crystal	method	shortest Ir–Ir interatomic distance [Å]
Σ59 (7-13)[11-2] symmetric tilt grain boundary in fcc Ir	r2SCAN meta-GGA	2.48